DFT results

formula; system; functional; mean Born effective charge of Hf [e]; mean Born effective charge of O [e]
polar orthorhombic (Pca21) HfO2; (001) film at 0% biaxial strain; r2SCAN+rVV10; 5.21; -2.60